Calculated properties

Calculations on WTi₆B₂ in Cmmm, #65 with r²SCAN yield an energy of formation of -0.32 eV/atom. Calculations on Zn₂Fe₂CsAs₃ in P4mm, #99 with r²SCAN yield an energy of formation of -0.30 eV/atom. With HSE, we obtain for Cs2BiCuBr6 in Fm-3m a calculated least direct gap of 2.80 eV. With r²SCAN, we obtain for Si₂O₃Br₂ in R3, #146 a volume of 21.4 Å³/atom. Calculations on MnZnK₂F₆ in P4/mmm, #123 with r2SCAN+U (remark: the magnetic order is undecided) yield a largest atomic moment of 4.20 μB, a magnetisation of 0.00 T and a lead of parallel spins over the best other order of -26 meV per magnetic atom. With optB86b-vdW, we obtain for ordered AuI₀.₅Br₀.₅ in R3, #146 a density of 7.37 g/cm³ and an energy above competing phases of 104 meV/atom. With r2SCAN+rVV10, we obtain for BaGeF₄ in C2/m, #12 a calculated excess of a free layer's least direct gap over its band gap of 0.20 eV, a depth of a free layer's highest filled level below the vacuum's of 6.72 eV, a step in the vacuum level across a free layer of 0.00 eV, a calculated excess of a free layer's band gap over the crystal's of 0.80 eV and a net moment of a free layer of 0 μB per nm². Calculations on CuZr3S6 in R-3 with r²SCAN yield a density of 4.33 g/cm³, an energy above competing phases of 50 meV/atom, a cohesive energy of 5.44 eV/atom and a states at Fermi level of 0.31 per eV per atom.